DFT results

Q: What does r²SCAN+rVV10 give for MoOCl4 adsorbed on a full inhibitor layer of ethanol (bound by EtOH → C2H5O* + ½ H2; 6.7 per nm²), less one molecule per cell, on clean (110) surface of tungsten (1.48 nm² supercell) (remark: the inhibitors move aside, over an unknown barrier; the reference layer relaxed to a lower form)?
A: The shortest distance from the molecule's O to the surface's W is 2.03 Å, the shortest distance from the molecule's Mo to the surface's W is 2.52 Å, the height of the precursor's Mo above the undisturbed layer's top heavy atom is -2.5 Å and the net Bader charge of the adsorbed molecule is -2.78 e.